rhombohedral CsBaBr3 [No. 167]
functional: TASK
average electron effective mass: 0.88 mₑ

orthorhombic MgMoO4 [No. 63]
functional: SCAN
remark: doubtful
average electron effective mass: 3.06 mₑ

monoclinic Ca4MgZnO6 [No. 12]
functional: PBEsol+D3
average electron effective mass: 0.39 mₑ

TiSiO4 [P2/c]
functional: r2SCAN
remark: doubtful
average electron effective mass: 1.72 mₑ

Ca2HFCl2 [P-4m2]
functional: TPSS
average electron effective mass: 0.61 mₑ

cubic Na2BiIO6 [No. 225]
functional: LDA
average electron effective mass: 0.23 mₑ

LaScO3 [P-6m2]
functional: HSE06
average electron effective mass: 0.51 mₑ

rhombohedral BaSr2H3O3Br3 [No. 146]
functional: LDA
average electron effective mass: 0.32 mₑ

Sc3Rb2CuO6 [C2/m]
functional: PBEsol
remark: doubtful: it relaxed to a cell whose proportions differ from the given one's by over 8%
average electron effective mass: 0.54 mₑ

Tl2SeI4 [I4/mmm]
functional: r2SCAN
average electron effective mass: 0.46 mₑ

orthorhombic IrPTe [No. 29]
functional: optB88-vdW
average electron effective mass: 0.62 mₑ

trigonal Be2Cd2S3Se [No. 156]
functional: PBEsol
average electron effective mass: 0.18 mₑ

orthorhombic K2PdSe2 [No. 36]
functional: r2SCAN+D3(BJ)-ATM
average electron effective mass: 0.66 mₑ

Tl2AlH5 [P4/mmm]
functional: SCAN
average electron effective mass: 0.25 mₑ

trigonal Hf2TiS3Se3 [No. 156]
functional: r2SCAN+rVV10
average electron effective mass: 0.97 mₑ

orthorhombic BaSc2S2Se2 [No. 66]
functional: r2SCAN
average electron effective mass: 0.96 mₑ

LiMgTeI [R3m]
functional: r2SCAN
average electron effective mass: 0.23 mₑ

monoclinic Cd3HgSSeTe2 [No. 8]
functional: r2SCAN
average electron effective mass: 0.06 mₑ

triclinic Au2CdGeSe2S2 [No. 1]
functional: rev-vdW-DF2
average electron effective mass: 0.52 mₑ

monoclinic Sn2GeSiO8 [No. 12]
functional: PBEsol
average electron effective mass: 0.23 mₑ

tetragonal MgY2ZrN4 [No. 121]
functional: mBEEF
average electron effective mass: 0.82 mₑ

orthorhombic RbCaAuS2 [No. 67]
functional: vdW-DF-C09
remark: doubtful: it relaxed to a cell whose proportions differ from the given one's by over 8%
average electron effective mass: 0.69 mₑ

tetragonal Zn5S3Te2 [No. 119]
functional: r2SCAN
average electron effective mass: 0.16 mₑ

monoclinic Sn2MgO2Cl2 [No. 12]
functional: rVV10
average electron effective mass: 0.42 mₑ

monoclinic Na2H2ClF3 [No. 6]
functional: r2SCAN
average electron effective mass: 0.54 mₑ

cubic AgIn2AlF6 [No. 225]
functional: PBEsol
average electron effective mass: 0.51 mₑ

orthorhombic MgCdHf2O6 [No. 38]
functional: r2SCAN+D3(BJ)
average electron effective mass: 0.45 mₑ

HfZr3SSe7 [P3m1]
functional: TM
average electron effective mass: 0.53 mₑ

rhombohedral NaAuH2 [No. 166]
functional: TASK
average electron effective mass: 0.34 mₑ

trigonal MgCdHgSe3 [No. 156]
functional: PBEsol+D3
average electron effective mass: 0.05 mₑ

cubic TiRhBi [No. 216]
functional: PBEsol
average electron effective mass: 0.66 mₑ

rhombohedral AgSbF6 [No. 148]
functional: HSE06
average electron effective mass: 0.62 mₑ